When the vacancy–vacancy complex (V_O–V_O) in theta-aluminum(III) oxide (C2/m, no. 12) (charge -1, spin 1/2, on the O site with 3 Al at a mean 1.83 Å and the O site with 3 Al at a mean 1.79 Å, about C1 symmetry, nucleus: Al with 3 O at 1.80 to 1.91 Å, 2.97 Å from the atom with the most spin) is calculated with PBEsol on HSE06 geometries, the ²⁷Al quadrupolar coupling constant is -7.76 MHz and the spin-up minus spin-down electron count in the atom's Voronoi cell is 0.101 electrons.
We ran HSE06 on the H–Nb complex (H_i–Nb_Hf) in monoclinic hafnium(IV) oxide (charge +1, spin 1/2, about C1 symmetry, nucleus: H with 1 O at 0.98 Å and 1 Nb at 2.33 Å, part of the defect, 2.33 Å from the atom with the most spin) and found that its ¹H isotropic hyperfine coupling constant is 16.2 MHz, its T(¹H) (A∥ = A_iso + 2T) is 5.49 MHz, its spin-up minus spin-down electron count in the atom's Voronoi cell is 0.017 electrons and its integrated s spin density inside the atomic PAW sphere is 0.004 electrons.